DFT results

r²SCAN predicts that an O atom (neighbours Ga at 1.82 Å (which has 4 O), Zn at 1.95 Å (4 O), In at 2.09 Å (3 O); 2.6 Å from the defect) at an O vacancy (charge 0; the missing O was bonded to 1 In and 3 Zn; nearest metals In at 1.4 Å, Zn at 1.7 Å, Zn at 2.1 Å, Zn at 2.4 Å and Ga at 3.7 Å) in amorphous InGaZnO4 (cooled at 270 K/ps) (remark: not checked against measurements; a learned potential made the glass; with the core hole its sign may differ) has an initial-state O 1s core-level binding energy shift relative to the O average in the defect-free film of 0.22 eV and a defect-induced initial-state shift in the O 1s binding energy of the same atom of 0.50 eV.